First-principles data

compound  space group  case  functional  remark  surface energy per unit area [J/m2]
V(OH)F (11-20) surface  #160  -  r2SCAN+rVV10  -  1.30
Be2Ge3O8 (100) surface  #12  -  r2SCAN  -  0.61
GdFeNi4 (311) surface  #51  -  r2SCAN  -  2.00
CdSbAs (100) surface  #24  -  r2SCAN+rVV10  -  0.62
K6Mg3As4S12 (310) surface  #220  -  r2SCAN  perhaps lowered by a distortion  0.30
YOF  P2/c  (011) surface  r2SCAN  may be polar  1.21
TeO2 (11-20) surface  #154  -  r2SCAN  perhaps lowered by a distortion  0.57
Sc4Ru3Al  Im-3m  (100) surface  r2SCAN  -  1.73
BaGa2O4 (100) surface  #33  -  r2SCAN  perhaps lowered by a distortion  1.07
Ba3WC3 (20-21) surface  #173  -  r2SCAN  -  0.26
HfTi2Nb3 (001) surface  #65  -  PBEsol  -  2.15
LaCu3O4  Pm-3n  (110) surface  r2SCAN  -  0.88
MgZn2-type YTc2 (10-12) surface  -  -  r2SCAN  -  1.98
GeO2 (001) surface  #31  -  r2SCAN  -  1.06
TaNbN3  R-3  (01-12) surface  r2SCAN  -  1.59
FeNi2Pt (001) surface  #63  -  r2SCAN  -  1.99
spinel CdAl2O4 (311) surface  -  -  r2SCAN  -  1.37
HgGaAlSiAs4 (100) surface  #82  -  r2SCAN  -  0.58
(NO)(PF6)  #4  (110) surface  r2SCAN+rVV10  -  0.15
NaZn9Ga2 (411) surface  #141  -  r2SCAN  perhaps lowered by a distortion  0.80
HgAl2SiSb4  I-42m  (001) surface  r2SCAN  may be polar  0.63
MgIn2SnN4 (010) surface  #31  -  r2SCAN+rVV10  -  1.69
K6Mg3As4S13 (10-10) surface  #161  -  r2SCAN  may be polar  0.43
CH2BN (010) surface  #25  -  r2SCAN+rVV10  -  0.16
Bi2S3  P63mc  (10-13) surface  r2SCAN+rVV10  -  0.55
CaNi2Si2 (105) surface  #139  non-spin-polarized  r2SCAN  -  1.42
ThRhSn (20-21) surface  #189  -  r2SCAN+rVV10  -  1.52
GeSiB5 (100) surface  #8  -  r2SCAN+rVV10  may be polar  2.39
Sr4PtSb2  I-42d  (001) surface  r2SCAN  may be polar  0.61
KBe4As3 (001) surface  #123  -  r2SCAN  may be polar  1.01
PbY4Si3O13 (0001) surface  #173  -  r2SCAN  may be polar  1.25
Hf2BiS (10-12) surface  #194  -  r2SCAN  -  0.93